Task: estimate the LAK on r2SCAN geometries result for a Ga atom (bonded to 4 O; 2.48 Å from the defect) at interstitial H (charge -1; as a hydroxyl; nearest metals Ga at 2.4 Å, Ga at 2.5 Å, Ga at 2.6 Å, Ga at 2.6 Å and Ga at 2.9 Å) in am-Ga2O3 (remark: such values missed their lab check; a learned potential made the glass; metals trap two of the electrons; includes a lasting rearrangement of the glass).
Answer: ⁷¹Ga quadrupolar coupling constant C_Q 12.1 MHz

Task: estimate the r²SCAN result for a Ga atom (bonded to 4 O; 3.60 Å from the defect) at an O vacancy holding one H (charge +1; as H on metal; the missing O was bonded to 1 In and 2 Ga; nearest metals Ga at 1.7 Å, In at 2.2 Å, Ga at 2.8 Å, Ga at 3.0 Å and Ga at 3.3 Å) in amorphous oxide of In and Ga in the atomic ratio 1:5 (remark: such values missed their lab check; a learned potential made the glass; includes a lasting rearrangement of the glass).
Answer: ⁷¹Ga quadrupolar coupling constant C_Q -21.9 MHz and asymmetry parameter of the nuclear quadrupole interaction 0.81